compound	space group	method	remark	mean atomic volume [Å^3/atom]
Nb2CSb	R-3m, no. 166	MS1	-	16
Pd3Ag	Pm-3m	EAM (force field)	-	15
BiZn4TeSBr	I-4m2, no. 119	DFT-PBEsol	-	23
ZnIn3PSe4	P1	BEEF-vdW	-	29
CaIrN	P42/mmc	SCAN+rVV10	-	16
ZnMgCsBO3Br2	R3, no. 146	LDA+U	-	23
Li2KP	Fm-3m, no. 225	PBEsol+D3	-	17
Al4IrPdLa2	Amm2, no. 38	BEEF-vdW	-	21
InAgZr	P6_3/mmc, no. 194	DFT-PBEsol	-	20
InScS2	P6_3/mmc, no. 194	TM	-	22
LiNaK2Se2	P-4m2, no. 115	PET-OMat-S (machine-learned potential)	-	28
Al4GaInTe6	Cm, no. 8	r2SCAN+D3(BJ)	-	32
PdSrCl4	I4/mcm, no. 140	TM	-	25
RhNbO4	Cmmm	DFT-PBEsol	-	11
Mg3Mn2HgSe6	P3m1	r2SCAN+rVV10	not the ground state	26
TlHg2LiSe2S2	C2, no. 5	DFT-r2SCAN	-	27